Rh2AgGa3 (P4/mmm) by DFT (PBEsol) -> ab-plane ρ × λ 18.75 10⁻¹⁶ Ω m², ρ × λ parallel to the c axis 14.25 10⁻¹⁶ Ω m², Poisson's ratio (Voigt–Reuss–Hill average) 0.383, longitudinal sound speed in the polycrystalline material 4.455 km s⁻¹, isotropic aggregate V_S 1.943 km s⁻¹, θ_D from the mean sound velocity 268.2 K